Simulation summary

crystal & space group & system & theory & remark & result \\
\hline
Ga4AlAs3Sb2 & R3m & -1.2% biaxial strain in the (10-10) plane & PET-OMAD-S+D3(BJ) (machine-learned potential) & - & energy relative to the unstrained cell 2.602 meV/atom; mean in-plane stress, positive in tension -1.453 GPa \\
Mg3Te2S & Cc & +0.75% biaxial strain in the (001) plane & DFT-PBEsol & - & energy relative to the unstrained cell 0.743 meV/atom; mean in-plane stress, positive in tension 0.540 GPa \\
Ag$_2$CdSiSSe$_3$ & Cm & (001)-plane biaxial strain: +2% & DFT-r2SCAN & - & energy relative to the unstrained cell 3.135 meV/atom; mean in-plane stress, positive in tension 1.000 GPa \\
FePt$_2$Ni & P4/mmm & [001] axis strained uniaxially by -0.75% & MACE-MPA-0 (machine-learned potential) & - & energy relative to the unstrained cell 0.250 meV/atom; uniaxial stress, positive in tension -0.758 GPa \\
SrBi$_2$S$_6$ & P$\bar{3}$1m & [1$\bar{1}$00] axis strained uniaxially by -1% & mBEEF & - & energy relative to the unstrained cell 0.359 meV/atom; uniaxial stress, positive in tension -0.378 GPa \\
R-niobia & C2/m & [010] axis strained uniaxially by -2% & MACE-MPA-0+D3(BJ) (machine-learned potential) & - & energy relative to the unstrained cell 3.170 meV/atom; uniaxial stress, positive in tension -3.496 GPa \\
CsClF6 & R-3 & -1.6% biaxial strain in the (0001) plane & SevenNet-l3i5 (machine-learned potential) & - & energy relative to the unstrained cell 0.518 meV/atom; mean in-plane stress, positive in tension -0.283 GPa \\
W$_5$Ag & Cmmm & ε$_{biax}$ = +2% in the (001) plane, all other strains zero & MACE-MPA-0 (machine-learned potential) & - & energy relative to the unstrained cell 21.57 meV/atom; mean in-plane stress, positive in tension 9.981 GPa \\
sphalerite (zinc(II) sulfide) & - & under +2.25% shear between [110] and [001] & DFT (LDA) & - & energy relative to the unstrained cell 1.528 meV/atom; shear stress 1.158 GPa \\
aluminium niobate & P2/c & (100)-plane biaxial strain: -2% & DFT-r2SCAN & - & energy relative to the unstrained cell 7.358 meV/atom; mean in-plane stress, positive in tension -5.736 GPa \\
thortveitite-type scandium pyrosilicate & - & (100)-plane biaxial strain: +3% & DFT-r2SCAN & doubtful: two programs disagree under PBEsol & energy relative to the unstrained cell 17.09 meV/atom \\
MgSc$_2$GeO$_6$ & P$\bar{3}$m1 & ε$_{biax}$ = +1.6% in the (0001) plane, all other strains zero & SevenNet-l3i5 (machine-learned potential) & - & energy relative to the unstrained cell 5.921 meV/atom; mean in-plane stress, positive in tension 4.556 GPa \\
Ba4SeS2Te & Pmmm & +1% uniaxial strain along [001] & DFT-r2SCAN & - & energy relative to the unstrained cell 0.565 meV/atom; uniaxial stress, positive in tension 0.491 GPa \\
hexagonal-diamond germanium & P6$_3$/mmc & (0001)-plane biaxial strain: +2.4% & MS-PBEl & - & energy relative to the unstrained cell 18.32 meV/atom; mean in-plane stress, positive in tension 4.850 GPa \\
InGaB$_2$N$_4$ & I$\bar{4}$2m & ε$_{biax}$ = +1.6% in the (110) plane, all other strains zero & DFT-PBEsol & - & energy relative to the unstrained cell 8.342 meV/atom; mean in-plane stress, positive in tension 9.148 GPa \\
BaTaNbO$_6$ & Cm & [001] axis strained uniaxially by +0.75% & DFT-PBEsol & - & energy relative to the unstrained cell 0.322 meV/atom; uniaxial stress, positive in tension 0.871 GPa \\
MgZn2S2Se & I-4m2 & +1.5% shear strain between [110] and [001] & DFT-r2SCAN & - & energy relative to the unstrained cell 0.550 meV/atom; shear stress 0.565 GPa \\
Cu$_2$ZnSiS$_2$Se$_2$ & Fmm2 & (001)-plane biaxial strain: -3% & MACE-MPA-0 (machine-learned potential) & - & energy relative to the unstrained cell 9.054 meV/atom; mean in-plane stress, positive in tension -2.467 GPa \\
tantalum monophosphide & I4$_1$md & [110] axis strained uniaxially by -1.6% & SG4 & - & energy relative to the unstrained cell 5.489 meV/atom; uniaxial stress, positive in tension -7.089 GPa \\
trimagnesium dinitride & P6$_3$/mmc & (0001)-plane biaxial strain: -2.25% & SevenNet-0 (machine-learned potential) & - & energy relative to the unstrained cell 11.61 meV/atom; mean in-plane stress, positive in tension -6.660 GPa \\
rock-salt calcium monoselenide & - & [111] axis strained uniaxially by +1.5% & DFT-r2SCAN & - & energy relative to the unstrained cell 1.316 meV/atom; uniaxial stress, positive in tension 1.133 GPa \\
SnSe2O6 & P21/c & +2.4% biaxial strain in the (100) plane, other dimensions held & DFT-PBEsol & - & energy relative to the unstrained cell 4.975 meV/atom; mean in-plane stress, positive in tension 2.100 GPa \\
W & Pm-3n & -1.5% biaxial strain in the (001) plane & GFN1-xTB (tight binding) & - & energy relative to the unstrained cell 18.67 meV/atom; mean in-plane stress, positive in tension -11.91 GPa \\
wurtzite InN & P63mc & +4.5% shear strain between [1-100] and [0001] & DFT-PBEsol & - & energy relative to the unstrained cell 4.623 meV/atom; shear stress 2.152 GPa \\
SrCa$_3$S$_4$ & P4/mmm & +1.5% axial strain along [110] at fixed cross-section & r2SCAN+D3(BJ) & - & energy relative to the unstrained cell 2.199 meV/atom; uniaxial stress, positive in tension 1.904 GPa \\
orthorhombic copper germanium selenide & - & (010)-plane biaxial strain: +1% & DFT-HSE06 & - & energy relative to the unstrained cell 1.631 meV/atom; mean in-plane stress, positive in tension 1.178 GPa \\
B$_3$N$_2$P & I$\bar{4}$m2 & -2.4% axial strain along [110] at fixed cross-section & DFT-r2SCAN & - & energy relative to the unstrained cell 8.266 meV/atom; uniaxial stress, positive in tension -13.97 GPa \\
In$_3$Al$_2$P$_3$As$_2$ & Imm2 & (001)-plane biaxial strain: +1% & DFT-r2SCAN & - & energy relative to the unstrained cell 1.544 meV/atom; mean in-plane stress, positive in tension 0.999 GPa \\
lanthanum diselenide & Immm & (010)-plane biaxial strain: +0.75% & DFT-r2SCAN & - & energy relative to the unstrained cell 0.879 meV/atom; mean in-plane stress, positive in tension 0.624 GPa \\
NaZnSeH & R$\bar{3}$m & (11$\bar{2}$0)-plane biaxial strain: -0.75% & DFT-r2SCAN & - & energy relative to the unstrained cell 0.444 meV/atom; mean in-plane stress, positive in tension -0.525 GPa \\
Ba$_2$CdB$_2$O$_6$ & C2/m & +3% axial strain along [010] at fixed cross-section & DFT (LDA) & - & energy relative to the unstrained cell 8.266 meV/atom; uniaxial stress, positive in tension 6.619 GPa \\
In$_3$GaSeS$_3$ & Pm & ε$_{biax}$ = -3% in the (001) plane, all other strains zero & PET-OMat-S (machine-learned potential) & - & energy relative to the unstrained cell 6.332 meV/atom; mean in-plane stress, positive in tension -1.240 GPa \\